According to GGA-PBEsol, P substituting for O (P_O) (next to 1 Ni and 3 Ti) in orthorhombic NiTi₂O₅ (Cmcm, no. 63) (substitution level 1/30) has a total magnetization of the cell of 11 Bohr magnetons and a maximum spin magnetic moment on a single atom of 1.512 Bohr magnetons.
At the GGA-PBEsol level, a neutral Zr-on-Al antisite (Zr_Al) (site 1 of 2) in rhombohedral PbAl₂ZrO₆ (R3, no. 146) (cell size N_atoms = 70) shows a total magnetization of the cell of 1 Bohr magnetons and a maximum spin magnetic moment on a single atom of 0.149 Bohr magnetons.
At the r²SCAN level, Re substituting for In (Re_In) in perovskite LaInO₃ (dopant: Re, 12.5%) shows a total magnetization of the cell of 2 Bohr magnetons and a maximum spin magnetic moment on a single atom of 1.195 Bohr magnetons.
According to TASK, a neutral He interstitial in CuSeO4 (C2/c) (36-atom cell) has a total magnetization of the cell of 6.001 Bohr magnetons and a maximum spin magnetic moment on a single atom of 0.673 Bohr magnetons.
At the vdW-DF-cx level, N substituting for O (N_O) (next to 1 Ni and 3 Sc) in rhombohedral CaSc₄NiO₈ (R3m, no. 160) (substitution level 1/16) shows a total magnetization of the cell of 3 Bohr magnetons and a maximum spin magnetic moment on a single atom of 1.504 Bohr magnetons.
At the DFT-LDA level, As substituting for Se (site 3 of 3) in In4Se3S (P63mc) (1 in 18) (remark: doubtful) shows a total magnetization of the cell of 0.101 Bohr magnetons and a maximum spin magnetic moment on a single atom of 0.042 Bohr magnetons.
According to r2SCAN+D3(BJ), Cu substituting for Mg (Cu_Mg) in monoclinic Mg₂V₂O₇ (C2/c, no. 15) (substitution level 1/8) has a total magnetization of the cell of 1 Bohr magnetons and a maximum spin magnetic moment on a single atom of 0.689 Bohr magnetons.
At the r2SCAN+D3(BJ)-ATM level, C substituting for P (C_P) (next to 1 Al and 3 Ga) in trigonal Ga₂Al₂NP₃ (P3m1, no. 156) (dopant: C, 16.7%) (remark: doubtful) shows a total magnetization of the cell of 0.139 Bohr magnetons and a maximum spin magnetic moment on a single atom of 0.039 Bohr magnetons.
At the DFT-LDA level, Sb substituting for S (4-fold site) in Bi2OS2 (Cmme) (1 in 12) (remark: doubtful) shows a total magnetization of the cell of 0.000 Bohr magnetons and a maximum spin magnetic moment on a single atom of 0.000 Bohr magnetons.
At the PBEsol+SOC level, Ir substituting for Si (Ir_Si) in orthorhombic SiS₂ (substitution level 1/16) shows a total magnetization of the cell of 1 Bohr magnetons, a maximum spin magnetic moment on a single atom of 0.461 Bohr magnetons and a highest atom-resolved orbital moment m_L in absolute value of 0.659 Bohr magnetons.
At the r²SCAN level, Cu substituting for Ga (Cu_Ga) in GaP (substitution level 1/27) (remark: doubtful: the moment doesn't fit the electron count, so bands are partly filled on this k-mesh) shows a total magnetization of the cell of 1.25 Bohr magnetons and a maximum spin magnetic moment on a single atom of 0.234 Bohr magnetons.
According to HSE, Co substituting for Rh (Co_Rh) (site 2 of 2) in hexagonal Ru₃Rh (P-6m2, no. 187) (dopant: Co, 11.1%) (remark: doubtful) has a total magnetization of the cell of 0.745 Bohr magnetons.
At the GGA-PBEsol level, O substituting for F in Sr3SeF3 (R-3) (1 in 12) shows a total magnetization of the cell of 1 Bohr magnetons and a maximum spin magnetic moment on a single atom of 0.017 Bohr magnetons.
According to rVV10, Lu substituting for Hf (Lu_Hf) (8-fold site) in tetragonal Hf₃GeO₈ (I-42m, no. 121) (substitution level 1/12) (remark: doubtful: the moment doesn't fit the electron count, so bands are partly filled on this k-mesh) has a total magnetization of the cell of 0.547 Bohr magnetons and a maximum spin magnetic moment on a single atom of 0.028 Bohr magnetons.
According to GGA-PBEsol, a neutral vacant N site (Va_N) in rhombohedral K₄RuN₆O₁₂ (R-3, no. 148) (cell size N_atoms = 46) has a total magnetization of the cell of 1 Bohr magnetons and a maximum spin magnetic moment on a single atom of 0.301 Bohr magnetons.
According to GGA-PBEsol, Mn substituting for Ti (Mn_Ti) in rhombohedral Cr₂TiTa₂C₅ (R3m, no. 160) (substitution level 1/4) (remark: not the ground state; doubtful: two programs disagree under PBEsol) has a total magnetization of the cell of 7.878 Bohr magnetons.
According to GGA-PBEsol, Pd substituting for Ta (Pd_Ta) in orthorhombic Ta₂O₅ (Cmmm, no. 65) (dopant: Pd, 25%) (remark: doubtful: the cell isn't fully relaxed) has a total magnetization of the cell of 0.680 Bohr magnetons and a maximum spin magnetic moment on a single atom of 0.158 Bohr magnetons.
At the DFT-LDA level, La substituting for Nb (La_Nb) in ferroelectric LiNbO₃ (R3c, no. 161) (substitution level 1/8) shows a total magnetization of the cell of 2 Bohr magnetons and a maximum spin magnetic moment on a single atom of 0.449 Bohr magnetons.
According to GGA-PBEsol, a neutral vacant Sc site (Va_Sc) (site 2 of 2) in rhombohedral Sc₂PbZrO₆ (R3, no. 146) (cell size N_atoms = 70) has a total magnetization of the cell of 1 Bohr magnetons and a maximum spin magnetic moment on a single atom of 0.185 Bohr magnetons.
At the HSEsol level, O substituting for C (O_C) in tetragonal YCoC (P4₂/mmc, no. 131) (substitution level 1/8) (remark: doubtful) shows a total magnetization of the cell of 13.39 Bohr magnetons.
According to BEEF-vdW, Er substituting for Y (Er_Y) in hexagonal Y₂O₃ (P-3m1, no. 164) (substitution level 1/12) has a total magnetization of the cell of 3 Bohr magnetons and a maximum spin magnetic moment on a single atom of 2.828 Bohr magnetons.
At the r²SCAN level, a neutral vacant F site (Va_F) in rhombohedral NaBiF₆ (R-3, no. 148) (cell size N_atoms = 32) shows a total magnetization of the cell of 1 Bohr magnetons and a maximum spin magnetic moment on a single atom of 0.167 Bohr magnetons.
According to r²SCAN, Mn substituting for Cu (Mn_Cu) in cubic CuBC₄N₄ (P-43m, no. 215) (substitution level 1/4) has a total magnetization of the cell of 4 Bohr magnetons and a maximum spin magnetic moment on a single atom of 3.483 Bohr magnetons.
At the GGA-PBEsol level, a neutral vacant Ga site (Va_Ga) (site 2 of 2) in orthorhombic InGa₄N₅ (Imm2, no. 44) (cell size N_atoms = 30) shows a total magnetization of the cell of 2.999 Bohr magnetons and a maximum spin magnetic moment on a single atom of 0.546 Bohr magnetons.
At the MS-PBEl level, Be substituting for Si in ZnSiO3 (Ibam) (1 in 8) shows a total magnetization of the cell of 2 Bohr magnetons and a maximum spin magnetic moment on a single atom of 0.432 Bohr magnetons.
According to r2SCAN+D3(BJ), Cl substituting for S (site 3 of 3) in ZrPtS3Se (P3m1) (1 in 12) (remark: doubtful) has a total magnetization of the cell of 0.331 Bohr magnetons and a maximum spin magnetic moment on a single atom of 0.057 Bohr magnetons.
At the GGA-PBEsol level, Ti substituting for Al in chalcopyrite CuAlS2 (I-42d) (1 in 8) shows a total magnetization of the cell of 1 Bohr magnetons and a maximum spin magnetic moment on a single atom of 0.753 Bohr magnetons.
According to DFT-LDA, Si substituting for N (Si_N) (6-fold site) in hexagonal YZn₃N₃ (P6₃/mmc, no. 194) (dopant: Si, 16.7%) (remark: doubtful) has a total magnetization of the cell of 0.001 Bohr magnetons and a maximum spin magnetic moment on a single atom of 0.000 Bohr magnetons.
At the GGA-PBEsol level, a neutral vacant Ir site (Va_Ir) in hexagonal WMoIr₃Co₃ (P-6m2, no. 187) (cell size N_atoms = 24) (remark: doubtful) shows a total magnetization of the cell of 2.964 Bohr magnetons.
At the DFT-LDA level, P substituting for C (P_C) in monoclinic PbCO₂Cl (C2/m, no. 12) (substitution level 1/8) shows a total magnetization of the cell of 1 Bohr magnetons.
According to r2SCAN+D3(BJ), F substituting for O (F_O) (site 2 of 3) in orthorhombic Ca₃MgO₄ (Pmmm, no. 47) (substitution level 1/16) (remark: doubtful) has a total magnetization of the cell of 0.348 Bohr magnetons and a maximum spin magnetic moment on a single atom of 0.021 Bohr magnetons.
At the r2SCAN+rVV10 level, P substituting for O (P_O) (site 2 of 4) in orthorhombic Ga₂GeO₅ (Pnnm, no. 58) (substitution level 1/20) shows a total magnetization of the cell of 1 Bohr magnetons and a maximum spin magnetic moment on a single atom of 0.417 Bohr magnetons.